Computed values

crystal, system, theory, remark, A_iso(¹⁷O) [MHz], smallest-magnitude principal value of the ¹⁷O hyperfine tensor [MHz], intermediate-magnitude principal value of the ¹⁷O hyperfine tensor [MHz], principal value of A(¹⁷O) with the largest magnitude [MHz]
amorphous form of InGaZnO4, "O atom (neighbours Zn at 1.92 Å (which has 5 O), Zn at 2.00 Å (4 O), In at 2.09 Å (6 O), In at 2.51 Å (6 O); 2.52 Å from the defect) at interstitial H (charge 0; as H on metal; nearest metals Zn at 1.7 Å, In at 2.1 Å, In at 2.7 Å, In at 3.1 Å and Ga at 3.3 Å)", HSE06 on r²SCAN geometries, a learned potential made the glass; the structure isn't a minimum in HSE06; this form is never the stable one in HSE06, -31.7, -13.5, -13.6, -68.1